phonons alone in PBEsol, at 300 K predicts that WC-type NbN has a mean free path of electrons at 300 K of 20.4 nm.